[r2SCAN+rVV10] Na3Al2H6F3 in P63/m, #176: volume = 17 Å^3/atom
[r²SCAN] Au9Ti24N16 in Cm, #8: volume = 12 Å^3/atom
[r²SCAN] MgTh2O4Se in P4/mmm: volume = 17 Å^3/atom
[r²SCAN] Ni8RhGa in Cmmm: volume = 11 Å^3/atom
[PBEsol] BaNi2P4 in Cccm, #66: volume = 17 Å^3/atom
[r2SCAN+rVV10] NbPdTe5 in Pnma, #62: volume = 28 Å^3/atom
[r²SCAN] Ti2ZnO in P63/mmc, #194: volume = 13 Å^3/atom
[r²SCAN] TlCa2Mo2ReO12 in C2/c, #15: volume = 14 Å^3/atom